crystal, space group, system, functional, remark, result
tetragonal LaOsGe3 (100), I4mm, 8.8-Å-thick slab, r2SCAN meta-GGA, -, mean distance to the nearest neighbour 2.569 Å; distance between the film's outermost nuclei 7.053 Å; shortest distance between two atoms 2.393 Å
tetragonal ordered Hg0.2Zn0.8Te (100), I-4m2, 6.5-Å-thick slab, DFT (PBEsol), -, ionization potential 5.03 eV
orthorhombic Ta2NbVO10, Amm2, "neutral vacancy on the O sublattice (site 4 of 6), 28-atom cell, chemical potentials of the pure elements", r²SCAN+D3(BJ)-ATM, -, formation energy 4.86 eV
Sc2IrO6, P42/mnm, "(001) surface, 4.7 Å film", DFT (PBEsol), -, work function 3.47 eV
Hg2OCl, P-1, "S substituting for O, 1 in 8", GW (G₀W₀@r²SCAN), -, computed widest gap near the Fermi level 2.727 eV; computed gap between filled and empty levels 2.727 eV
orthorhombic LiAgAl2Sn2Se8, Imm2, -, r2SCAN meta-GGA, -, median energy of the optical transitions 4.694 eV; energy of mixing from AgAlSnSe4 and LiAlSnSe4 in the Imma structure 0.169 meV/atom
hexagonal Mg6In2Ga, P-62m, "neutral vacancy on the Mg sublattice (13-fold site), 27-atom cell, chemical potentials of the pure elements", vdW-DF-cx, doubtful: it includes the strain energy of another functional's geometry, formation energy 0.82 eV
tetragonal Sc4HfRu (110), P4/mmm, 6.8-Å-thick slab, MS-B86bl, doubtful: it includes the strain energy of another functional's geometry, surface energy 1.45 J/m²